First-principles data

compound & system & method & remark & C_Q(¹⁷O) [MHz] \\
\hline
amorphous InGaZnO₄ & O atom (bonded to 1 In, 1 Ga and 2 Zn; 3.66 Å from the defect) at interstitial H (charge -1; as a hydroxyl; nearest metals Ga at 2.7 Å, In at 2.8 Å, In at 2.8 Å, Zn at 2.9 Å and In at 2.9 Å) & HSE06 on r²SCAN geometries & such values missed their lab check; a learned potential made the glass; it may ionize in a larger cell; metals trap two of the electrons, and in HSE06 such forms are almost never as stable as charge +1 & -1.75 \\
amorphous gallium zinc oxide with an atomic Ga:Zn ratio of 5:1 & O atom (bonded to 2 Ga and 1 Zn; 2.82 Å from the defect) at an O vacancy holding two H (charge 0; as two H on metals; the missing O was bonded to 3 Ga; nearest metals Ga at 1.6 Å, Ga at 2.0 Å, Ga at 2.1 Å, Ga at 3.5 Å and Ga at 3.5 Å) & LAK on r²SCAN geometries & such values missed their lab check; a learned potential made the glass & 2.61 \\